Simulation summary

r²SCAN shifted to the HSE06 gap predicts that RbPb₂YF₈ (Pmmm) has a refractive index at long wavelengths of 1.65, an electronic permittivity of 2.73, a refractive index at 589 nm of 1.67, a birefringence at long wavelengths of 0.016, a birefringence at 589 nm of 0.017 and a Abbe number of 46.
r²SCAN shifted to the HSE06 gap gives Fr₄NpF₁₀ (I4/m) a refractive index at long wavelengths of 1.69, an electronic permittivity of 2.85, a refractive index at 589 nm of 1.46, a birefringence at long wavelengths of 0.058, a birefringence at 589 nm of 0.213 and an onset of direct absorption at 1 per μm of 1.75 eV.